Calculated properties

According to r2SCAN with spin–orbit coupling, electrons as charge carriers in cubic Sr$_4$P$_2$Te in Fd$\bar{3}$m, No. 227 has a largest ratio of power factor to scattering time at 300 K of 2.6 ×10¹⁰ W/(m K² s), a largest ratio of power factor to scattering time at 600 K of 6.9 ×10¹⁰ W/(m K² s) and a largest ratio of power factor to scattering time at 900 K of 11 ×10¹⁰ W/(m K² s).